* amorphous In-Ga-Zn oxide (In:Ga:Zn = 1:2:1), O atom (bonded to 1 In and 2 Ga; 3.30 Å from the defect) at an O vacancy (charge 0; the missing O was bonded to 1 In and 2 Ga; nearest metals Ga at 1.6 Å, Ga at 1.6 Å, In at 2.9 Å, Ga at 3.1 Å and Zn at 3.1 Å): LAK on r2SCAN geometries (remark: such values missed their lab check; a learned potential made the glass) ¹⁷O C_Q 5.58 MHz
* amorphous Ga-Zn oxide (Ga:Zn = 1:1), O atom (of a hydroxyl; neighbours Ga at 1.93 Å (which has 5 O), Zn at 1.98 Å (4 O), Zn at 2.31 Å (5 O); H at 0.972 Å; 0.97 Å from the defect) at interstitial H (charge -1; as a hydroxyl; nearest metals Zn at 2.4 Å, Ga at 2.4 Å, Zn at 2.4 Å, Zn at 2.6 Å and Ga at 3.2 Å): LAK on r2SCAN geometries (remark: such values missed their lab check; a learned potential made the glass; metals trap two of the electrons; includes a lasting rearrangement of the glass) ¹⁷O C_Q -6.90 MHz, asymmetry parameter of the nuclear quadrupole interaction 0.26
* amorphous In-Ga-Zn oxide (In:Ga:Zn = 2:1:3), O atom (bonded to 1 In and 3 Zn; 3.29 Å from the defect) at an O vacancy holding one H (charge +1; as H on metal; the missing O was bonded to 4 In; nearest metals In at 2.1 Å, In at 2.2 Å, In at 2.4 Å, In at 2.7 Å and Zn at 3.0 Å): LAK on r2SCAN geometries (remark: such values missed their lab check; a learned potential made the glass) ¹⁷O C_Q -3.69 MHz
* amorphous InGaZnO_x (In/Ga/Zn molar ratio 3/2/1), O atom (bonded to 1 In, 1 Ga and 2 Zn at 1.90 to 2.11 Å), pristine, quenched model 6: r2SCAN meta-GGA (remark: such values missed their lab check; a learned potential made the glass) ¹⁷O C_Q 2.62 MHz, asymmetry parameter of the nuclear quadrupole interaction 0.53
* amorphous In-Ga-O with In:Ga = 1:2, O atom (bonded to 2 In and 2 Ga; 2.29 Å from the defect) at an O vacancy holding one H (charge -1; as H on metal; the missing O was bonded to 1 In and 3 Ga; nearest metals Ga at 1.7 Å, Ga at 1.9 Å, Ga at 2.2 Å, In at 2.5 Å and Ga at 3.4 Å): HSE06 on r2SCAN geometries (remark: such values missed their lab check; a learned potential made the glass; it may ionize in a larger cell; metals trap two of the electrons, and in HSE06 such forms are almost never as stable as charge +1) ¹⁷O C_Q 2.48 MHz
* amorphous InGaZnO_x (In/Ga/Zn molar ratio 1/3/2), O atom (bonded to 2 In and 1 Ga; 2.73 Å from the defect) at an O vacancy (charge 0; the missing O was bonded to 2 Ga and 1 Zn; nearest metals Ga at 1.5 Å, Ga at 1.5 Å, Zn at 2.0 Å, Ga at 2.9 Å and Zn at 3.5 Å): LAK on r2SCAN geometries (remark: such values missed their lab check; a learned potential made the glass) ¹⁷O C_Q 3.88 MHz
* amorphous Ga2O3, O atom (bonded to 3 Ga; 1.69 Å from the defect) at interstitial H (charge -1; as a hydroxyl; nearest metals Ga at 2.4 Å, Ga at 2.5 Å, Ga at 2.7 Å, Ga at 2.7 Å and Ga at 2.8 Å): HSE06 on r2SCAN geometries (remark: such values missed their lab check; a learned potential made the glass; metals trap two of the electrons) ¹⁷O C_Q 3.99 MHz
* amorphous In-Ga-O with In:Ga = 3:1, O atom (bonded to 3 In at 2.13 to 2.22 Å), pristine, quenched model 8: HSE06 on r2SCAN geometries (remark: such values missed their lab check; a learned potential made the glass) ¹⁷O C_Q 3.27 MHz
* amorphous InGaZnO_x (In/Ga/Zn molar ratio 3/1/1), O atom (bonded to 2 In, 1 Ga and 2 Zn; 2.91 Å from the defect) at an O vacancy (charge 0; the missing O was bonded to 2 In and 2 Zn; nearest metals Zn at 1.4 Å, Zn at 1.5 Å, In at 2.4 Å, In at 2.6 Å and Zn at 3.6 Å): r2SCAN meta-GGA (remark: such values missed their lab check; a learned potential made the glass) ¹⁷O C_Q 2.63 MHz, asymmetry parameter of the nuclear quadrupole interaction 0.76
* amorphous InGaZnO_x (In/Ga/Zn molar ratio 2/1/1), O atom (bonded to 2 In and 1 Ga at 1.86 to 2.19 Å), pristine, quenched model 8: HSE06 on r2SCAN geometries (remark: such values missed their lab check; a learned potential made the glass) ¹⁷O C_Q 3.79 MHz
* amorphous In-Zn oxide (In:Zn = 1:3), O atom (bonded to 4 Zn; 2.83 Å from the defect) at an O vacancy holding two H (charge 0; as two H on metals; the missing O was bonded to 3 In and 1 Zn; nearest metals In at 1.7 Å, Zn at 2.3 Å, In at 2.4 Å, In at 2.7 Å and In at 3.6 Å): LAK on r2SCAN geometries (remark: such values missed their lab check; a learned potential made the glass) ¹⁷O C_Q 2.57 MHz
* amorphous In-Ga-O with In:Ga = 2:1, O atom (bonded to 4 In at 2.13 to 2.23 Å), pristine, quenched model 7: HSE06 on r2SCAN geometries (remark: such values missed their lab check; a learned potential made the glass) ¹⁷O C_Q -2.59 MHz
* am-In2O3, O atom (bonded to 4 In at 2.14 to 2.20 Å), pristine, quenched model 5: HSE06 on r2SCAN geometries (remark: such values missed their lab check; a learned potential made the glass) ¹⁷O C_Q -1.74 MHz
* amorphous In-Zn-O with In:Zn = 2:1, O atom (bonded to 4 In; 2.59 Å from the defect) at an O vacancy holding two H (charge +2; as one H on metal and a hydroxyl; the missing O was bonded to 3 In and 1 Zn; nearest metals In at 2.1 Å, In at 2.1 Å, In at 2.6 Å, Zn at 2.9 Å and In at 3.2 Å): LAK on r2SCAN geometries (remark: such values missed their lab check; a learned potential made the glass) ¹⁷O C_Q -1.84 MHz
* amorphous InGaZnO_x (In/Ga/Zn molar ratio 1/4/1), O atom (of a hydroxyl; neighbours Ga at 1.91 Å (which has 5 O), In at 2.22 Å (5 O), Ga at 2.30 Å (5 O); H at 1.022 Å; 1.02 Å from the defect) at interstitial H (charge +1; as a hydroxyl; nearest metals Ga at 2.3 Å, In at 2.5 Å, In at 2.5 Å, Ga at 2.6 Å and Ga at 2.8 Å): HSE06 on r2SCAN geometries (remark: such values missed their lab check; a learned potential made the glass; the sign means little, as η is near 1) ¹⁷O C_Q 3.20 MHz, asymmetry parameter of the nuclear quadrupole interaction 0.75
* amorphous In-Ga oxide (In:Ga = 1:5), O atom (bonded to 1 In and 2 Ga; 3.33 Å from the defect) at interstitial H (charge +1; as a hydroxyl; nearest metals Ga at 2.3 Å, In at 2.6 Å, Ga at 2.7 Å, In at 2.9 Å and In at 2.9 Å): HSE06 on r2SCAN geometries (remark: such values missed their lab check; a learned potential made the glass; the sign means little, as η is near 1) ¹⁷O C_Q 5.39 MHz
* amorphous Ga-Zn oxide (Ga:Zn = 2:1), O atom (bonded to 3 Ga; 3.12 Å from the defect) at an O vacancy holding two H (charge 0; as two H on metals; the missing O was bonded to 2 Ga and 2 Zn; nearest metals Ga at 2.2 Å, Ga at 2.4 Å, Zn at 2.5 Å, Zn at 2.6 Å and Ga at 3.6 Å): HSE06 on r2SCAN geometries (remark: such values missed their lab check; a learned potential made the glass) ¹⁷O C_Q 6.46 MHz
* amorphous InGaZnO_x (In/Ga/Zn molar ratio 1/3/6), O atom (bonded to 4 Zn; to 3 Zn without the defect; 2.78 Å from the defect) at an O vacancy holding one H (charge -1; as H on metal; the missing O was bonded to 1 Ga and 3 Zn; nearest metals Zn at 1.7 Å, Ga at 1.8 Å, Zn at 2.1 Å, Zn at 2.1 Å and Ga at 3.4 Å): LAK on r2SCAN geometries (remark: such values missed their lab check; a learned potential made the glass; it may ionize in a larger cell; metals trap two of the electrons, and in HSE06 such forms are almost never as stable as charge +1) ¹⁷O C_Q 1.81 MHz
* amorphous InGaZnO4 quenched at 3 K/ps, O atom (neighbours Ga at 1.86 Å (which has 4 O), Ga at 1.89 Å (4 O), In at 2.17 Å (4 O); 2.4 Å from the defect) at an O vacancy (charge 0; the missing O was bonded to 2 In and 1 Ga; nearest metals In at 1.4 Å, In at 2.3 Å, Ga at 2.4 Å, In at 3.1 Å and Zn at 3.2 Å): LAK on r2SCAN geometries (remark: such values missed their lab check; a learned potential made the glass) ¹⁷O C_Q 4.03 MHz, asymmetry parameter of the nuclear quadrupole interaction 0.45
* amorphous InGaZnO_x (In/Ga/Zn molar ratio 4/1/1), O atom (bonded to 4 In; 3.97 Å from the defect) at an O vacancy holding two H (charge 0; as two H on metals; the missing O was bonded to 3 In; nearest metals In at 2.1 Å, In at 2.2 Å, In at 2.2 Å, In at 3.0 Å and In at 3.4 Å): HSE06 on r2SCAN geometries (remark: such values missed their lab check; a learned potential made the glass) ¹⁷O C_Q 2.94 MHz
* amorphous InGaZnO_x (In/Ga/Zn molar ratio 2/1/2), O atom (bonded to 2 In, 1 Ga and 1 Zn; 3.40 Å from the defect) at interstitial H (charge -1; as a hydroxyl; nearest metals In at 2.6 Å, Zn at 2.6 Å, Zn at 2.6 Å, In at 2.7 Å and In at 2.8 Å): LAK on r2SCAN geometries (remark: such values missed their lab check; a learned potential made the glass; it may ionize in a larger cell; metals trap two of the electrons, and in HSE06 such forms are almost never as stable as charge +1) ¹⁷O C_Q 1.43 MHz
* amorphous In-Zn-O with In:Zn = 1:2, O atom (of a hydroxyl; neighbours Zn at 1.97 Å (which has 4 O), Zn at 2.02 Å (4 O), Zn at 2.14 Å (4 O); H at 0.969 Å; 0.97 Å from the defect) at interstitial H (charge -1; as a hydroxyl; nearest metals Zn at 2.5 Å, Zn at 2.6 Å, Zn at 2.7 Å, Zn at 2.8 Å and Zn at 2.9 Å): HSE06 on r2SCAN geometries (remark: such values missed their lab check; a learned potential made the glass; it may ionize in a larger cell; metals trap two of the electrons, and in HSE06 such forms are almost never as stable as charge +1; includes a lasting rearrangement of the glass) ¹⁷O C_Q -6.83 MHz, asymmetry parameter of the nuclear quadrupole interaction 0.13
* amorphous Ga-Zn-O with Ga:Zn = 1:5, O atom (bonded to 4 Zn; 3.57 Å from the defect) at an O vacancy (charge +2; the missing O was bonded to 2 Ga and 1 Zn; nearest metals Ga at 2.1 Å, Zn at 2.6 Å, Zn at 3.0 Å, Ga at 3.3 Å and Zn at 3.4 Å): LAK on r2SCAN geometries (remark: such values missed their lab check; a learned potential made the glass) ¹⁷O C_Q -1.28 MHz
* amorphous In-Ga-O with In:Ga = 1:1, O atom (neighbours Ga at 1.83 Å (which has 3 O), In at 2.06 Å (6 O), In at 2.10 Å (5 O); 2.4 Å from the defect) at an O vacancy holding one H (charge -1; as H on metal; the missing O was bonded to 1 In and 3 Ga; nearest metals In at 1.5 Å, Ga at 1.7 Å, Ga at 2.1 Å, Ga at 2.7 Å and Ga at 3.0 Å): r2SCAN meta-GGA (remark: such values missed their lab check; a learned potential made the glass; metals trap two of the electrons, and in HSE06 such forms are almost never as stable as charge +1; includes a lasting rearrangement of the glass; the sign means little, as η is near 1) ¹⁷O C_Q -4.23 MHz, asymmetry parameter of the nuclear quadrupole interaction 0.87
* amorphous In-Zn-O with In:Zn = 1:5, O atom (bonded to 1 In and 3 Zn; 3.93 Å from the defect) at an O vacancy holding one H (charge -1; as H on metal; the missing O was bonded to 2 In and 2 Zn; nearest metals Zn at 1.8 Å, Zn at 2.0 Å, In at 2.3 Å, In at 2.7 Å and Zn at 3.4 Å): r2SCAN meta-GGA (remark: such values missed their lab check; a learned potential made the glass; it may ionize in a larger cell; metals trap two of the electrons, and in HSE06 such forms are almost never as stable as charge +1) ¹⁷O C_Q 1.47 MHz, asymmetry parameter of the nuclear quadrupole interaction 0.40
* amorphous InGaZnO_x (In/Ga/Zn molar ratio 5/1/6), O atom (bonded to 2 In and 2 Zn at 1.99 to 2.20 Å), pristine, quenched model 7: r2SCAN meta-GGA (remark: such values missed their lab check; a learned potential made the glass) ¹⁷O C_Q 2.15 MHz, asymmetry parameter of the nuclear quadrupole interaction 0.42
* amorphous Ga-Zn oxide (Ga:Zn = 1:2), O atom (bonded to 1 Ga and 3 Zn; to 1 Ga and 2 Zn without the defect; 3.34 Å from the defect) at interstitial H (charge +1; as a hydroxyl; nearest metals Zn at 2.3 Å, Zn at 2.4 Å, Ga at 2.6 Å, Zn at 2.7 Å and Zn at 3.1 Å): LAK on r2SCAN geometries (remark: such values missed their lab check; a learned potential made the glass; includes a lasting rearrangement of the glass) ¹⁷O C_Q 3.91 MHz
* amorphous InGaZnO_x (In/Ga/Zn molar ratio 2/3/1), O atom (bonded to 1 In, 1 Ga and 2 Zn at 1.85 to 2.19 Å), pristine, quenched model 3: HSE06 on r2SCAN geometries (remark: such values missed their lab check; a learned potential made the glass) ¹⁷O C_Q -2.99 MHz
* amorphous InGaZnO_x (In/Ga/Zn molar ratio 1/1/2), O atom (bonded to 2 In and 1 Ga; 3.21 Å from the defect) at an O vacancy with one H 4.3 Å away (charge -1; as H on metal; the missing O was bonded to 2 In and 2 Zn; the metals nearest to the vacant site are In at 1.7 Å, Zn at 1.9 Å, Zn at 2.0 Å, Zn at 2.6 Å and Zn at 3.3 Å): HSE06 on r2SCAN geometries (remark: such values missed their lab check; a learned potential made the glass; it may ionize in a larger cell; metals trap two of the electrons, and in HSE06 such forms are almost never as stable as charge +1; includes a lasting rearrangement of the glass) ¹⁷O C_Q 3.37 MHz
* amorphous In-Zn-O with In:Zn = 5:1, O atom (neighbours In at 2.10 Å (which has 5 O), In at 2.14 Å (5 O), In at 2.19 Å (5 O); 3.18 Å from the defect) at an O vacancy (charge +2; the missing O was bonded to 3 In; nearest metals In at 2.3 Å, In at 2.5 Å, In at 3.2 Å, In at 3.6 Å and In at 3.7 Å): r2SCAN meta-GGA (remark: such values missed their lab check; a learned potential made the glass; includes a lasting rearrangement of the glass; the sign means little, as η is near 1) ¹⁷O C_Q -4.27 MHz, asymmetry parameter of the nuclear quadrupole interaction 0.99
* amorphous Ga-Zn-O with Ga:Zn = 5:1, O atom (bonded to 2 Ga and 2 Zn; 2.85 Å from the defect) at an O vacancy holding one H (charge -1; as H on metal; the missing O was bonded to 3 Ga; nearest metals Ga at 1.6 Å, Ga at 2.1 Å, Ga at 2.2 Å, Zn at 3.2 Å and Ga at 3.6 Å): r2SCAN meta-GGA (remark: such values missed their lab check; a learned potential made the glass; metals trap two of the electrons) ¹⁷O C_Q 2.87 MHz, asymmetry parameter of the nuclear quadrupole interaction 0.72